With DFT-r2SCAN, we obtain for wurtzite-structure ZnO with 25% of its cation sites occupied by Ca (film orientation (0001), biaxial strain +3%, one Zn36Ca12O48 SQS, switching path: uniform, via layered hexagonal) (remark: the same calculation in r2SCAN+rVV10 missed its lab check; real films switch at far lower fields) an intrinsic coercive field for forward switching, from the steepest slope of the energy path of 11.7 MV/cm and an intrinsic switching field from the maximum slope of the energy path, backward of 11.3 MV/cm.

Calculations on polar orthorhombic (Pca21) Hf0.5Zr0.5O2 with Ca on 6.25% of the cation sites and Ta on 12.5% of the cation sites (stress-free, one quasi-random Hf13Zr13Ta4Ca2O64 cell, uniform polarization reversal with the polar and spacer layers swapping roles) with DFT-r2SCAN (remark: the same calculation in r2SCAN+rVV10 missed its lab check; real films switch at far lower fields) yield an intrinsic coercive field for forward switching, from the steepest slope of the energy path of 8.9 MV/cm and an intrinsic switching field from the maximum slope of the energy path, backward of 8.2 MV/cm.

Calculations on the polar Pca2₁ phase of HfO2 with 6.25 cat.% Gd and compensating vacancies on 1.56% of O sites ((001) film with εxx = εyy = +2% in the film plane, one Hf30Gd2O63 SQS supercell, homogeneous reversal via space group Pbcm, O atoms traversing the cation planes) with DFT (LDA) (remark: the same calculation in r2SCAN+rVV10 missed its lab check; real films switch at far lower fields) yield an intrinsic coercive field for forward switching, from the steepest slope of the energy path of 17.4 MV/cm and an intrinsic switching field from the maximum slope of the energy path, backward of 16.8 MV/cm.

Calculations on magnesium- and silicon-codoped wurtzite Al0.75Sc0.25N, with 2.08% and 2.08% of cation sites occupied, respectively (no applied stress, one quasirandom Al34Sc12SiMgN48 supercell, single-domain homogeneous reversal by way of the h-BN-type structure) with DFT-r2SCAN (remark: the same calculation in r2SCAN+rVV10 missed its lab check; real films switch at far lower fields) yield an intrinsic coercive field for forward switching, from the steepest slope of the energy path of 18.7 MV/cm and an intrinsic switching field from the maximum slope of the energy path, backward of 17.9 MV/cm.

Calculations on calcium- and hafnium-codoped wurtzite AlN, with 8.33% and 8.33% of cation sites occupied, respectively (film orientation (0001), biaxial strain +1%, one Al40Ca4Hf4N48 SQS, switching path: uniform, via layered hexagonal) with DFT-PBEsol (remark: the same calculation in r2SCAN+rVV10 missed its lab check; real films switch at far lower fields) yield an intrinsic coercive field for forward switching, from the steepest slope of the energy path of 24.3 MV/cm and an intrinsic switching field from the maximum slope of the energy path, backward of 23.0 MV/cm.

With DFT (LDA), we obtain for the polar Pca2₁ phase of HfO2 with 6.25 cat.% Y and compensating vacancies on 1.56% of O sites (ε = -1% (biaxial), (001) film, Hf30Y2O63 SQS supercell, uniform P reversal along the tetragonal-mediated path) (remark: the same calculation in r2SCAN+rVV10 missed its lab check; real films switch at far lower fields) an intrinsic coercive field for forward switching, from the steepest slope of the energy path of 13.8 MV/cm and an intrinsic switching field from the maximum slope of the energy path, backward of 11.8 MV/cm.

With DFT-r2SCAN, we obtain for polar orthorhombic (Pca21) HfO2 with Sr on 3.12% of the cation sites, compensating vacancies on 1.56% of the O sites and uncompensated vacancies on 1.56% of the O sites (stress-free, one quasi-random Hf31SrO62 cell, uniform polarization reversal through the tetragonal structure) (remark: the same calculation in r2SCAN+rVV10 missed its lab check; the tetragonal structure is distorted; real films switch at far lower fields) an intrinsic coercive field for forward switching, from the steepest slope of the energy path of 16.3 MV/cm and an intrinsic switching field from the maximum slope of the energy path, backward of 11.9 MV/cm.

With r²SCAN+rVV10, we obtain for Sc- and W-codoped o-HfO2 (Pca2₁), Sc at 12.5% and W at 6.25% of the cation sublattice (0 GPa, one Hf26Sc4W2O64 quasirandom supercell, spatially uniform +P to −P switching, tetragonal pathway) (remark: this method missed its lab check; the tetragonal structure is distorted; real films switch at far lower fields) an intrinsic coercive field for forward switching, from the steepest slope of the energy path of 14.7 MV/cm and an intrinsic switching field from the maximum slope of the energy path, backward of 13.3 MV/cm.

With r²SCAN+rVV10, we obtain for polar orthorhombic (Pca21) HfO2 with La on 6.25% of the cation sites and V on 6.25% of the cation sites (stress-free, one quasi-random Hf28La2V2O64 cell, uniform polarization reversal with oxygen crossing the cation planes, through Pbcm) (remark: this method missed its lab check; real films switch at far lower fields) an intrinsic coercive field for forward switching, from the steepest slope of the energy path of 14.4 MV/cm and an intrinsic switching field from the maximum slope of the energy path, backward of 10.0 MV/cm.

With DFT-PBEsol, we obtain for Mg- and Nb-codoped o-ZrO2 (Pca2₁), Mg at 6.25% and Nb at 12.5% of the cation sublattice (fully relaxed, one Zr26Nb4Mg2O64 SQS, uniform shift-across (SA) switching path through Pbcm, O passing through the cation planes) (remark: the same calculation in r2SCAN+rVV10 missed its lab check; real films switch at far lower fields) an intrinsic coercive field for forward switching, from the steepest slope of the energy path of 14.2 MV/cm and an intrinsic switching field from the maximum slope of the energy path, backward of 15.7 MV/cm.

With DFT (LDA), we obtain for Y- and Mo-codoped o-Hf0.5Zr0.5O2 (Pca2₁), Y at 12.5% and Mo at 6.25% of the cation sublattice (0 GPa, one Hf13Zr13Y4Mo2O64 quasirandom supercell, spatially uniform +P to −P switching, tetragonal pathway) (remark: the same calculation in r2SCAN+rVV10 missed its lab check; the tetragonal structure is distorted; real films switch at far lower fields) an intrinsic coercive field for forward switching, from the steepest slope of the energy path of 11.7 MV/cm and an intrinsic switching field from the maximum slope of the energy path, backward of 11.0 MV/cm.

Calculations on polar orthorhombic (Pca21) Hf0.5Zr0.5O2 with Sr on 3.12% of the cation sites and compensating vacancies on 1.56% of the O sites ((001) film at -3% biaxial strain, one quasi-random Zr16Hf15SrO63 cell, uniform polarization reversal with the polar and spacer layers swapping roles) with r²SCAN+rVV10 (remark: this method missed its lab check; real films switch at far lower fields) yield an intrinsic coercive field for forward switching, from the steepest slope of the energy path of 12.7 MV/cm and an intrinsic switching field from the maximum slope of the energy path, backward of 10.7 MV/cm.

Calculations on the polar Pca2₁ phase of ZrO2 with 6.25 cat.% Nd and compensating vacancies on 1.56% of O sites ((001) film, 0% biaxial strain, Zr30Nd2O63 SQS cell, homogeneous polarization switching with polar and spacer layers interchanged) with r²SCAN+rVV10 (remark: this method missed its lab check; real films switch at far lower fields) yield an intrinsic coercive field for forward switching, from the steepest slope of the energy path of 8.1 MV/cm and an intrinsic switching field from the maximum slope of the energy path, backward of 3.1 MV/cm.

With DFT (LDA), we obtain for magnesium- and tantalum-codoped wurtzite GaN, with 4.17% and 2.08% of cation sites occupied, respectively (no applied stress, one quasirandom Ga45Mg2TaN48 supercell, single-domain homogeneous reversal by way of the h-BN-type structure) (remark: the same calculation in r2SCAN+rVV10 missed its lab check; real films switch at far lower fields) an intrinsic coercive field for forward switching, from the steepest slope of the energy path of 37.2 MV/cm and an intrinsic switching field from the maximum slope of the energy path, backward of 37.4 MV/cm.

Calculations on polar orthorhombic (Pca21) Hf0.5Zr0.5O2 with Sn on 6.25% of the cation sites ((111) film at -2% biaxial strain, one quasi-random Hf15Zr15Sn2O64 cell, uniform polarization reversal through the tetragonal structure) with r²SCAN+rVV10 (remark: this method missed its lab check; real films switch at far lower fields) yield an intrinsic coercive field for forward switching, from the steepest slope of the energy path of 11.3 MV/cm and an intrinsic switching field from the maximum slope of the energy path, backward of 11.1 MV/cm.

With DFT-PBEsol, we obtain for zinc- and tin-codoped wurtzite AlN, with 8.33% and 8.33% of cation sites occupied, respectively (no applied stress, one quasirandom Al40Zn4Sn4N48 supercell, single-domain homogeneous reversal by way of the h-BN-type structure) (remark: the same calculation in r2SCAN+rVV10 missed its lab check; real films switch at far lower fields) an intrinsic coercive field for forward switching, from the steepest slope of the energy path of 26.8 MV/cm and an intrinsic switching field from the maximum slope of the energy path, backward of 26.5 MV/cm.

Calculations on lithium- and hafnium-codoped wurtzite AlN, with 12.5% and 25% of cation sites occupied, respectively (no applied stress, one quasirandom Al30Hf12Li6N48 supercell, single-domain homogeneous reversal by way of the h-BN-type structure) with DFT (LDA) (remark: the same calculation in r2SCAN+rVV10 missed its lab check; real films switch at far lower fields) yield an intrinsic coercive field for forward switching, from the steepest slope of the energy path of 3.3 MV/cm and an intrinsic switching field from the maximum slope of the energy path, backward of 3.9 MV/cm.

With DFT-r2SCAN, we obtain for wurtzite ZnO with Sc on 12.5% of the cation sites and compensating vacancies on 6.25% of the cation sites (stress-free, one quasi-random Zn39Sc6O48 cell, uniform polarization reversal through the layered hexagonal structure) (remark: the same calculation in r2SCAN+rVV10 missed its lab check; real films switch at far lower fields) an intrinsic coercive field for forward switching, from the steepest slope of the energy path of 9.5 MV/cm and an intrinsic switching field from the maximum slope of the energy path, backward of 5.7 MV/cm.

With DFT-PBEsol, we obtain for Ge- and Sn-codoped o-ZrO2 (Pca2₁), Ge at 3.12% and Sn at 3.12% of the cation sublattice (0 GPa, one Zr30GeSnO64 quasirandom supercell, spatially uniform +P to −P switching, tetragonal pathway) (remark: the same calculation in r2SCAN+rVV10 missed its lab check; real films switch at far lower fields) an intrinsic coercive field for forward switching, from the steepest slope of the energy path of 7.6 MV/cm and an intrinsic switching field from the maximum slope of the energy path, backward of 8.4 MV/cm.

Calculations on polar orthorhombic (Pca21) ZrO2 with Sc on 6.25% of the cation sites and H on 3.12% of the anion sites (0 GPa, one Zr30Sc2O62H2 quasirandom supercell, spatially uniform +P to −P switching, tetragonal pathway) with r²SCAN+rVV10 (remark: this method missed its lab check; real films switch at far lower fields) yield an intrinsic coercive field for forward switching, from the steepest slope of the energy path of 10.5 MV/cm and an intrinsic switching field from the maximum slope of the energy path, backward of 9.6 MV/cm.

Calculations on the polar Pca2₁ phase of HfO2 with 6.25 cat.% La and compensating vacancies on 1.56% of O sites ((001) film, -1% biaxial strain, Hf30La2O63 SQS cell, homogeneous polarization switching with polar and spacer layers interchanged) with DFT-PBEsol (remark: the same calculation in r2SCAN+rVV10 missed its lab check; real films switch at far lower fields) yield an intrinsic coercive field for forward switching, from the steepest slope of the energy path of 13.8 MV/cm and an intrinsic switching field from the maximum slope of the energy path, backward of 7.8 MV/cm.

Calculations on the polar Pca2₁ phase of HfO2 with 6.25 cat.% Nd and compensating vacancies on 1.56% of O sites (ε = 0% (biaxial), (001) film, Hf30Nd2O63 SQS supercell, uniform P reversal along the tetragonal-mediated path) with r²SCAN+rVV10 (remark: this method missed its lab check; the tetragonal structure is distorted; real films switch at far lower fields) yield an intrinsic coercive field for forward switching, from the steepest slope of the energy path of 15.5 MV/cm and an intrinsic switching field from the maximum slope of the energy path, backward of 10.9 MV/cm.

With DFT (LDA), we obtain for wurtzite-structure GaN with 33.3% of its cation sites occupied by Lu (film orientation (0001), biaxial strain -2%, one Ga32Lu16N48 SQS, switching path: uniform, via layered hexagonal) (remark: the same calculation in r2SCAN+rVV10 missed its lab check; real films switch at far lower fields) an intrinsic coercive field for forward switching, from the steepest slope of the energy path of 36.7 MV/cm and an intrinsic switching field from the maximum slope of the energy path, backward of 38.8 MV/cm.

Calculations on polar orthorhombic (Pca21) HfO2 with N on 1.56% of the anion sites and H on 1.56% of the anion sites (stress-free, Hf32O62NH cell, uniform polarization reversal with the polar and spacer layers swapping roles) with r²SCAN+rVV10 (remark: this method missed its lab check; another path to the same state is lower; real films switch at far lower fields) yield an intrinsic coercive field for forward switching, from the steepest slope of the energy path of 18.1 MV/cm and an intrinsic switching field from the maximum slope of the energy path, backward of 15.9 MV/cm.

Calculations on Al- and Ta-codoped o-Hf0.5Zr0.5O2 (Pca2₁), Al at 6.25% and Ta at 6.25% of the cation sublattice (ε = -2% (biaxial), (001) film, Hf14Zr14Al2Ta2O64 SQS supercell, uniform P reversal along the tetragonal-mediated path) with r²SCAN+rVV10 (remark: this method missed its lab check; the tetragonal structure is distorted; real films switch at far lower fields) yield an intrinsic coercive field for forward switching, from the steepest slope of the energy path of 15.2 MV/cm and an intrinsic switching field from the maximum slope of the energy path, backward of 18.0 MV/cm.

With DFT-PBEsol, we obtain for polar orthorhombic (Pca21) HfO2 with Si on 3.12% of the cation sites and Ce on 3.12% of the cation sites (stress-free, one quasi-random Hf30SiCeO64 cell, uniform polarization reversal with oxygen crossing the cation planes, through Pbcm) (remark: the same calculation in r2SCAN+rVV10 missed its lab check; real films switch at far lower fields) an intrinsic coercive field for forward switching, from the steepest slope of the energy path of 19.8 MV/cm and an intrinsic switching field from the maximum slope of the energy path, backward of 18.2 MV/cm.

With r²SCAN+rVV10, we obtain for the polar Pca2₁ phase of ZrO2 with 6.25 cat.% La and compensating vacancies on 1.56% of O sites ((111) film, -1% biaxial strain, Zr30La2O63 SQS cell, homogeneous polarization switching with polar and spacer layers interchanged) (remark: this method missed its lab check; real films switch at far lower fields) an intrinsic coercive field for forward switching, from the steepest slope of the energy path of 6.3 MV/cm and an intrinsic switching field from the maximum slope of the energy path, backward of 3.1 MV/cm.

Calculations on magnesium- and titanium-codoped wurtzite AlN, with 16.7% and 16.7% of cation sites occupied, respectively (film orientation (0001), biaxial strain +2%, one Al32Mg8Ti8N48 SQS, switching path: uniform, via layered hexagonal) with DFT-r2SCAN (remark: the same calculation in r2SCAN+rVV10 missed its lab check; real films switch at far lower fields) yield an intrinsic coercive field for forward switching, from the steepest slope of the energy path of 15.5 MV/cm and an intrinsic switching field from the maximum slope of the energy path, backward of 15.0 MV/cm.

With r²SCAN+rVV10, we obtain for polar orthorhombic (Pca21) ZrO2 with V on 12.5% of the cation sites and N on 6.25% of the anion sites (0 GPa, one Zr28V4O60N4 quasirandom supercell, spatially uniform +P to −P switching, tetragonal pathway) (remark: this method missed its lab check; the polar phase is strongly distorted; a more distorted form of the stress-free polar phase is lower; real films switch at far lower fields) an intrinsic coercive field for forward switching, from the steepest slope of the energy path of 19.3 MV/cm and an intrinsic switching field from the maximum slope of the energy path, backward of 12.6 MV/cm.

Calculations on Al- and V-codoped o-HfO2 (Pca2₁), Al at 6.25% and V at 6.25% of the cation sublattice (fully relaxed at zero stress, one Hf28Al2V2O64 special quasirandom structure, uniform switching path that exchanges the polar and spacer layers) with DFT-PBEsol (remark: the same calculation in r2SCAN+rVV10 missed its lab check; real films switch at far lower fields) yield an intrinsic coercive field for forward switching, from the steepest slope of the energy path of 6.9 MV/cm and an intrinsic switching field from the maximum slope of the energy path, backward of 7.4 MV/cm.

Calculations on zinc- and hafnium-codoped wurtzite AlN, with 16.7% and 16.7% of cation sites occupied, respectively (film orientation (0001), biaxial strain -3%, one Al32Zn8Hf8N48 SQS, switching path: uniform, via layered hexagonal) with DFT (LDA) (remark: the same calculation in r2SCAN+rVV10 missed its lab check; real films switch at far lower fields) yield an intrinsic coercive field for forward switching, from the steepest slope of the energy path of 43.0 MV/cm and an intrinsic switching field from the maximum slope of the energy path, backward of 39.9 MV/cm.

With DFT (LDA), we obtain for polar o-Hf0.5Zr0.5O2 with 12.5% of the cations replaced by Ce ((001) film, +2% biaxial strain, Hf14Zr14Ce4O64 SQS cell, homogeneous polarization switching with polar and spacer layers interchanged) (remark: the same calculation in r2SCAN+rVV10 missed its lab check; real films switch at far lower fields) an intrinsic coercive field for forward switching, from the steepest slope of the energy path of 16.2 MV/cm and an intrinsic switching field from the maximum slope of the energy path, backward of 18.2 MV/cm.